SnNi2Se3 (space group P-3m1), (0001) face, 10.1 Å thick layer | r²SCAN | work function 4.67 eV
CaY3 (space group P6_3/mmc), (0001) face, 11.4 Å thick layer | HSE06 | work function 3.11 eV
Hf3Ti2TaN6 (space group C2/m), (010) face, 9.3 Å thick layer | HISS | work function 2.81 eV
CrB-type YSi, (001) face, 22.8 Å thick layer | LDA | work function 3.39 eV
TaPtS2Se2, nanosheet | SOGGA (remark: doubtful) | work function 4.66 eV
BaSrMgIn (space group F-43m), (110) surface, 5.8 Å film | PBEsol | work function 2.61 eV
Ca4LaSe5 (space group I4/mmm), (100) face, 8.3 Å thick layer | HSE06 | work function 2.34 eV
MgNi4As2 (space group P42/mnm), (001) surface, 3.7 Å film | HSE06 | work function 4.65 eV
La3AgAl3Ge2 (space group P-62m), (10-10) face, 18.9 Å thick layer | PBEsol | work function 2.51 eV
VRu2Zn (space group Fm-3m), (110) surface, 4.2 Å film | PBEsol | work function 4.84 eV
NbAsSe5, titanium atom occupying a niobium lattice site (Ti_Nb) in a sheet, 1 out of 4 | TM (remark: doubtful) | work function 4.72 eV
RuRh (space group P-3m1), (10-11) face, 9.0 Å thick layer | r²SCAN+SOC | work function 4.65 eV
BaSc4Al5 (space group P4/mmm), (110) face, 9.8 Å thick layer | HSE06 | work function 3.02 eV
NiAgIn2 (space group Imm2), (100) face, 8.8 Å thick layer | r²SCAN+rVV10 | work function 4.12 eV
Ni2InSn2 (space group Pmmn), (100) surface, 8.8 Å film | r²SCAN+rVV10 | work function 4.51 eV
GaAl5 (space group P-6m2), (11-20) face, 5.7 Å thick layer | optB88-vdW | work function 3.91 eV
PtPd (space group P-6m2), (11-20) face, 12.2 Å thick layer | LDA | work function 5.45 eV
Ba2As (space group Fm-3m), (110) face, 16.4 Å thick layer | WC | work function 2.33 eV
quaternary Heusler TiFeCoSn, (110) face, 8.5 Å thick layer | LDA (remark: doubtful) | work function 4.83 eV
VCoSi (space group P6_3mc), (11-20) face, 7.7 Å thick layer | optB88-vdW | work function 4.69 eV
MoReS3Se (space group P2/m), nanosheet, 3L | r²SCAN (remark: doubtful) | work function 4.69 eV
ScTiIrNi (space group F-43m), (110) surface, 4.4 Å film | rMS-RPBEl | work function 3.45 eV
Ru2CoNi3 (space group P3m1), (11-20) surface, 7.8 Å film | HSE06 (remark: doubtful) | work function 4.18 eV
SrSc4Zn5 (space group P4/mmm), (101) face, 10.0 Å thick layer | BEEF-vdW | work function 3.51 eV